First-principles data

| Compound | Symmetry | Theory | Net magnetic moment [μB/atom] |
|---|---|---|---|
| CeRh3 | #221 | DFT (PBE) | 0.00 |